Computed values

strontium dialuminate (100) with a dititanium nitride (210) overlayer was studied in r²SCAN+rVV10 with HSE06 band edges (remark: this method failed a lab check: a barrier's change between two metals on one substrate), where its electron Schottky barrier equals 0.354 eV and its hole Schottky barrier equals 5.24 eV.
Ba2HfS4 (001) with a FeNi (001) overlayer was studied in r²SCAN+rVV10 with HSE06 band edges (remark: this method failed a lab check: a barrier's change between two metals on one substrate), where its electron Schottky barrier equals -0.854 eV and its hole Schottky barrier equals 2.48 eV.
yttrium platinum antimonide (110) with a Pt3Ge (112) overlayer was studied in r²SCAN+rVV10 with HSE06 band edges (remark: this method failed a lab check: a barrier's change between two metals on one substrate), where its electron Schottky barrier equals 0.704 eV and its hole Schottky barrier equals -0.0612 eV.
the aluminum/boron phosphide (110) contact was studied in r²SCAN with HSE06 band edges (remark: this method failed a lab check: a barrier's change between two contacts on one III–V crystal; this method failed a lab check: a barrier's change between two nitrides or other such compounds on Si or Ge), where its electron Schottky barrier equals 1.50 eV and its hole Schottky barrier equals 0.445 eV.
Within r²SCAN+rVV10 with HSE06 band edges, monolayer SnO on Rh(100) (remark: the sheet didn't stay whole; this method failed a lab check: a barrier's change between two contacts, against spectra) is found to have an electron Schottky barrier of 2.28 eV and a hole Schottky barrier of 1.70 eV.
Within r²SCAN with HSE06 band edges, the titanium monosilicide/indium arsenide (001) contact (remark: this method failed a lab check: a barrier's change between two contacts on one III–V crystal; this method failed a lab check: a barrier's change between two nitrides or other such compounds on Si or Ge) is found to have an electron Schottky barrier of -0.299 eV and a hole Schottky barrier of 0.549 eV.
Fm-3m Ag(100) on Fm-3m BaSe(100) was studied in r²SCAN+rVV10 with HSE06 band edges (remark: this method failed a lab check: a barrier's change between two metals on one substrate), where its electron Schottky barrier equals 0.610 eV and its hole Schottky barrier equals 2.06 eV.
zirconium trisulfide (001) with a MgPd (110) overlayer was studied in r²SCAN+rVV10 with HSE06 band edges (remark: this method failed a lab check: a barrier's change between two metals on one substrate), where its electron Schottky barrier equals 0.186 eV and its hole Schottky barrier equals 1.78 eV.
Within r²SCAN+rVV10 with HSE06 band edges, yttrium tantalate (010) with a copper (111) overlayer (remark: this method failed a lab check: a barrier's change between two metals on one substrate) is found to have an electron Schottky barrier of 1.03 eV and a hole Schottky barrier of 4.60 eV.
the chromium/cadmium selenide (10-10) contact was studied in r²SCAN with HSE06 band edges (remark: this method failed a lab check: a barrier's change between two contacts on one III–V crystal; this method failed a lab check: a barrier's change between two nitrides or other such compounds on Si or Ge), where its electron Schottky barrier equals -0.264 eV and its hole Schottky barrier equals 1.68 eV.
Within r²SCAN with HSE06 band edges, ScSi on InAlAs2(110) (remark: this method failed a lab check: a barrier's change between two contacts on one III–V crystal; this method failed a lab check: a barrier's change between two nitrides or other such compounds on Si or Ge) is found to have an electron Schottky barrier of 0.266 eV and a hole Schottky barrier of 1.09 eV.
the bismuth/Ga2AsSb (001) contact was studied in r²SCAN with HSE06 band edges (remark: this method failed a lab check: a barrier's change between two contacts on one III–V crystal; this method failed a lab check: a barrier's change between two nitrides or other such compounds on Si or Ge), where its electron Schottky barrier equals 0.0160 eV and its hole Schottky barrier equals 0.396 eV.